{"formula": "MgAl2Ge2Se6", "sg": "I-42m", "xc": "HSE06", "calculated energy band gap [eV]": 2.62}
{"formula": "Bi in Si(001) at +2% strain under Sb at Δμ = −0.565 eV", "xc": "r2SCAN", "γ [J/m2]": 0.864, "potential for clearing [eV]": -1.12, "surface stress (mean) [N/m]": 0.0774, "phase-boundary distance [eV]": 0.53, "energy of segregation [eV]": -1.98}
{"formula": "LiSAF (LiSAF)", "xc": "r²SCAN+rVV10", "E_f [eV per atom]": -3.90}
{"formula": "A-site-ordered perovskite BaLaCo2O6", "sg": "P4/mmm", "xc": "r²SCAN+U", "D_calc [g/cm^3]": 6.80, "decomposition energy (negative if stable) [meV/atom]": 69, "DOS at the Fermi level [per eV per atom]": 0.16}
{"formula": "5 × 10¹⁶ cm⁻³ doped, 1.1 µm thick AlAs layer", "xc": "VASP (mBJ)", "remark": "an upper limit", "log₁₀ of the tunnelling current density Jt at the breakdown voltage [A/cm²]": -20}
{"formula": "NbRh3", "sg": "I4/mmm", "xc": "PBE", "total magnetic moment per atom [μB per atom]": 0.00}
{"formula": "CsSn2O2F5", "sg": "Cmmm", "xc": "r²SCAN+rVV10", "mean atomic volume [Å^3/atom]": 18.4}
{"formula": "1-micron-thick GaP with 1E15/cm³ doping", "xc": "VASP (PBE)", "VBD [V]": 41.2, "electron ionization threshold energy [eV]": 2.74}